First-principles data

When an O atom (bonded to 2 Ga and 2 Zn at 1.85 to 2.11 Å) in amorphous Ga-Zn oxide (Ga:Zn = 1:1) (defect-free, quenched sample 2) is calculated with r2SCAN meta-GGA (remark: such values missed their lab check; a learned potential made the glass), the C_Q(¹⁷O) is 1.86 MHz and the electric-field-gradient (EFG) asymmetry η is 0.34. When an O atom (bonded to 3 Ga; 2.85 Å from the defect) at interstitial H (charge -1; as H on metal; nearest metals In at 1.7 Å, Ga at 2.5 Å, Ga at 2.6 Å, Ga at 3.3 Å and Ga at 3.3 Å) in amorphous mixed oxide of indium, gallium and zinc in the atomic proportions 2:2:1 is calculated with HSE06 on r2SCAN geometries (remark: such values missed their lab check; a learned potential made the glass; the structure isn't a minimum in HSE06; usually not the lowest form at this charge), the C_Q(¹⁷O) is 6.48 MHz. We ran LAK on r2SCAN geometries on an O atom (bonded to 1 In and 3 Zn; 2.84 Å from the defect) at interstitial H (charge +1; as a hydroxyl; nearest metals Zn at 2.5 Å, Zn at 2.5 Å, In at 2.6 Å, Zn at 2.7 Å and In at 2.7 Å) in amorphous In-Ga-Zn oxide (In:Ga:Zn = 1:1:4) (remark: such values missed their lab check; a learned potential made the glass; includes a lasting rearrangement of the glass; the sign means little, as η is near 1) and found that its C_Q(¹⁷O) is -2.73 MHz. When an O atom (bonded to 1 In, 1 Ga and 2 Zn; 2.43 Å from the defect) at an O vacancy holding one H (charge -1; as H on metal; the missing O was bonded to 1 In and 2 Ga; nearest metals Ga at 1.8 Å, Ga at 1.8 Å, In at 2.1 Å, Ga at 3.6 Å and Ga at 3.6 Å) in amorphous In-Ga-Zn oxide (In:Ga:Zn = 2:3:1) is calculated with r2SCAN meta-GGA (remark: such values missed their lab check; a learned potential made the glass; it may ionize in a larger cell; metals trap two of the electrons, and in HSE06 such forms are almost never as stable as charge +1), the C_Q(¹⁷O) is 4.10 MHz and the electric-field-gradient (EFG) asymmetry η is 0.37.